First-principles data

Al6PAs5 in P3m1, trigonal
functional: DFT (PBE)
calculated E_g (direct): 2.123 eV

MgSiP2 in Pna2_1, orthorhombic
functional: revTPSS
calculated E_g (direct): 1.973 eV
expt.: MgSiP2 (chalcopyrite, I-42d): band gap 2.03 eV

WMoO6 in P4/n, +2.4% biaxial strain in the (001) plane
functional: DFT (PBEsol)
remark: doubtful: the gap is so narrow that the bands may be crossed or inverted
calculated E_g (direct): 0.115 eV

Li8GeO6 in R-3, rhombohedral, biaxially strained by +1.6% in the (0001) plane, cell otherwise fixed
functional: HSE06 hybrid DFT
calculated E_g (direct): 5.760 eV

Y2InN3 in P-3m1, trigonal, uniaxial [0001] strain of -1%
functional: HSE06@PBE
calculated E_g (direct): 1.966 eV

ordered Na0.5Li0.5Se in P3m1, trigonal
functional: HSEsol
calculated E_g (direct): 1.214 eV

Ge5Si9 in R3m, rhombohedral, biaxial ε_∥ = +0.5%, (10-10) plane
functional: GFN1-xTB (tight binding)
calculated E_g (direct): 0.950 eV

BiSbTe2 in P3m1, trigonal
functional: PBE+D3(BJ)
remark: doubtful: the gap is so narrow that the bands may be crossed or inverted
calculated E_g (direct): 0.021 eV